First-principles data

- Rh-on-Rh(111) thermal ALD (Rh(EtCp)(chd) → O3 → H2), doses: 10 Pa for 2 s then 100 Pa for 10 s then 100 Pa for 10 s, with 5 s purges, chd: 1,3-cyclohexadiene: a mean-field microkinetic model on optB88-vdW//rev-vdW-DF2 (worse than guessing on published processes) (remark: this model missed its lab check; the model has no sink for the precursor's carbon, so any that stays limits growth; no growth of Rh; that may be false, as this functional puts deposition too far uphill; not yet steady) net Rh loading per cycle at T = 100 °C 0.065 atoms/nm²